With r²SCAN, we obtain for orthorhombic PbSbO2Cl (space group Cmcm, No. 63) a B0 of 56 GPa.
Calculations on orthorhombic W2Ru2Cu3Ni (space group Fmmm, No. 69) with PET-OMat-S (machine-learned potential) yield a B0 of 227 GPa.
Calculations on Hf6PdSb (space group Pm-3) with PET-OMat-S (machine-learned potential) yield a B0 of 114 GPa.
Calculations on tetragonal Pt5PdCu4 (space group P4/mmm, No. 123) with MACE-MPA-0 (machine-learned potential) yield a B0 of 178 GPa.
Calculations on tetragonal Zr5Se4 (space group I4/m, No. 87) with PET-MAD-S 1.6 (machine-learned potential) yield a B0 of 75 GPa.
With PBEsol, we obtain for tetragonal Mg3Y2Sc (space group P4/mmm, No. 123) a B0 of 46 GPa.
With PBEsol, we obtain for Au3Ag2In2 (space group P-1) (remark: doubtful: it relaxed to a cell whose proportions differ from the given one's by over 8%) a B0 of 116 GPa.
With PBEsol, we obtain for tetragonal Pd7GaAs2 (space group I4/mmm, No. 139) a B0 of 171 GPa.
Measurements on LaCl3 (P63/m) find a bulk modulus of 30.1 GPa. With PBEsol, we obtain for hexagonal LaCl3 a B0 of 36 GPa.
Calculations on orthorhombic Ti2VSi3 (space group Amm2, No. 38) with PET-MAD-S 1.6 (machine-learned potential) yield a B0 of 143 GPa.
With rVV10, we obtain for monoclinic InSbSTe2 (space group Pm, No. 6) a B0 of 34 GPa.
With PBEsol, we obtain for tetragonal Yb4H4BrCl3 (space group I4mm, No. 107) (remark: doubtful: it relaxed to a cell whose proportions differ from the given one's by over 8%) a B0 of 39 GPa.
Calculations on tetragonal Ag9Cu (space group P4/m, No. 83) with EAM (force field) yield a B0 of 107 GPa.
Calculations on Al3BAsP3 (space group Cm) with GFN1-xTB (tight binding) yield a B0 of 83 GPa.
Calculations on cubic TiOsRuSi (space group F-43m, No. 216) with PET-MAD-S 1.6 (machine-learned potential) yield a B0 of 233 GPa.
With HSE06+D3(BJ), we obtain for rhombohedral AlSe (space group R-3m, No. 166) a B0 of 36 GPa.
Calculations on orthorhombic ordered In0.5Al0.5P0.5As0.5 (space group P2221, No. 17) with PBEsol yield a B0 of 70 GPa.
With SevenNet-l3i5 (machine-learned potential), we obtain for ScCoPdAl (space group F-43m) a B0 of 146 GPa.
Calculations on monoclinic Au9Sn (space group C2/m, No. 12) with PBEsol yield a B0 of 154 GPa.
With PBEsol, we obtain for trigonal SrPbTe2 (space group P-31m, No. 162) a B0 of 39 GPa.
With MACE-MPA-0 (machine-learned potential), we obtain for InGa2BAs4 (space group Cm) a B0 of 64 GPa.
Calculations on Ta4V4FeCo3 (space group P422) with MACE-MPA-0 (machine-learned potential) yield a B0 of 185 GPa.
With SevenNet-0 (machine-learned potential), we obtain for Hf2CrSi2 (space group P4/mbm) (remark: doubtful: the cell is unstable against strain in DFT) a B0 of 157 GPa.
With PBEsol, we obtain for ScInGa2O6 (space group Imm2) a B0 of 190 GPa.
With PET-OMat-S (machine-learned potential), we obtain for tetragonal BaAu2InSn (space group I-4m2, No. 119) a B0 of 52 GPa.
With PET-OMAD-S (machine-learned potential), we obtain for orthorhombic GaAlNAs (space group P2221, No. 17) a B0 of 105 GPa.
Calculations on orthorhombic NaCa3Bi2H (space group Immm, No. 71) with PBEsol yield a B0 of 37 GPa.
Calculations on La2CoAuC (space group P4/mmm) with r²SCAN yield a B0 of 101 GPa.
Calculations on hexagonal Zr4GaPN2 (space group P-6m2, No. 187) with PBEsol yield a B0 of 170 GPa.
With PBEsol, we obtain for Be2SnSiSb4 (space group I-4) a B0 of 56 GPa.
With MEAM (force field), we obtain for orthorhombic VPd (space group Pnma, No. 62) a B0 of 217 GPa.
With PET-OMat-S (machine-learned potential), we obtain for hexagonal Y3MnAl3Si2 (space group P-62m, No. 189) (remark: not the ground state) a B0 of 77 GPa.